Computed values

Crystal; Case; Theory; Remark; Result
a-In-Zn-O (cation ratio In:Zn = 1:1); "In atom (bonded to 4 O and 2 H; to 6 O without the defect; 1.86 Å from the defect) at an O vacancy holding two H (charge 0; as two H on metals; the missing O was bonded to 3 In and 1 Zn; nearest metals Zn at 1.9 Å, In at 2.1 Å, In at 2.2 Å, In at 2.8 Å and In at 3.0 Å)"; LAK on r2SCAN geometries; "such values missed their lab check, which had only other elements; a learned potential made the glass"; QCC C_Q for In-115 222 MHz
amorphous In-Zn oxide (In:Zn = 5:1); "In atom (bonded to 6 O; 2.65 Å from the defect) at interstitial H (charge -1; as a hydroxyl; nearest metals In at 2.6 Å, In at 3.0 Å, In at 3.0 Å, In at 3.3 Å and In at 3.3 Å)"; HSE06 on r2SCAN geometries; "such values missed their lab check, which had only other elements; a learned potential made the glass; the structure isn't a minimum in HSE06; it may ionize in a larger cell; metals trap two of the electrons, and in HSE06 such forms are almost never as stable as charge +1; includes a lasting rearrangement of the glass"; QCC C_Q for In-115 89 MHz
amorphous In-Ga-Zn-O (In:Ga:Zn = 3:1:1); "In atom (bonded to 6 O; 3.47 Å from the defect) at an O vacancy with one H 2.9 Å away (charge -1; as H on metal; the missing O was bonded to 2 In, 1 Ga and 1 Zn; the metals nearest to the vacant site are In at 1.4 Å, Ga at 1.7 Å, In at 2.5 Å, Zn at 2.5 Å and In at 3.6 Å)"; HSE06 on r2SCAN geometries; "such values missed their lab check, which had only other elements; a learned potential made the glass; metals trap two of the electrons, and in HSE06 such forms are almost never as stable as charge +1"; QCC C_Q for In-115 -274 MHz
a-In-Zn-O (cation ratio In:Zn = 2:1); "In atom (neighbours O at 2.08, 2.11, 2.17, 2.25 and 2.35 Å; H at 1.81 Å; nearest metal Zn at 3.03 Å; 1.81 Å from the defect) at interstitial H (charge -1; as H on metal; nearest metals In at 1.8 Å, In at 1.8 Å, In at 3.2 Å, In at 3.5 Å and In at 3.6 Å)"; HSE06 on r2SCAN geometries; "such values missed their lab check, which had only other elements; a learned potential made the glass; usually not the lowest form at this charge; includes a lasting rearrangement of the glass; the sign means little, as η is near 1"; "QCC C_Q for In-115 168 MHz; quadrupolar asymmetry parameter η_Q 0.88"